## HfO2/nitrided SiO2 on Si(001), Si atom (bonded to 1 O at 1.66 Å and 2 Si at 2.35 to 2.36 Å; 0.0 Å from the defect's centre; 0.4 Å into the Si from the Si/SiO2 interface at the channel's upper face) at a Si dangling bond (backed by two Si and one O) (charge 0; spin moment 1 μB; 0.4 Å into the Si from the Si/SiO2 interface at the channel's upper face) in a stack
HSE06 hybrid DFT results
remark: one small model of the interface
ground-state intrinsic atomic orbital charge q_IAO of Si: 0.55 e

## N-incorporated SiO2 on Si(001), Si atom (bonded to 1 H at 1.50 Å, 1 N at 1.75 Å and 2 Si at 2.33 to 2.35 Å; bonded to the added H; 1.3 Å into the Si from the interface) at a regular Si-Si bond with added H (charge -1; 1.2 Å into the Si from the interface) in a stack
HSE06 hybrid DFT results
remark: one small model of the interface; atoms move off their sites
ground-state intrinsic atomic orbital charge q_IAO of Si: 0.53 e

## SiO2 on the polar faces of 4H-SiC, Si atom (bonded to 3 O at 1.59 to 1.77 Å and 1 C at 1.87 Å; 2.5 Å from the defect's centre; 1.0 Å into the amorphous SiO2 from the interface at the C face (000-1) of 4H-SiC) at interstitial C (charge +2; 1.9 Å into the amorphous SiO2 from the interface at the C face (000-1) of 4H-SiC) in a stack
HSE06 hybrid DFT results
remark: one small model of the interface
ground-state intrinsic atomic orbital charge q_IAO of Si: 1.61 e